DFT results

* chlorine diffusing along a symmetric Σ3 (111)[1-10] tilt boundary in FCC rhodium: PBEsol (remark: the same calculation in r2SCAN missed its lab check) Cl_Rh–V_Rh pair migration barrier along [1-10] 2.08 eV, Cl_Rh–V_Rh pair migration barrier along [11-2] 2.08 eV, migration activation energy E_m of interstitial(cy) Cl parallel to [1-10] 1.37 eV, migration activation energy E_m of interstitial(cy) Cl parallel to [11-2] 1.37 eV